DFT results

Task: estimate the HSE result for Ga on Bi's site in rhombohedral Bi2Se3 [R-3m].
Answer: distance from the Ga atom to its nearest neighbour, Se (charge 0) 2.45 Å and displacement of the Ga atom from the lattice site (charge 0) 0.55 Å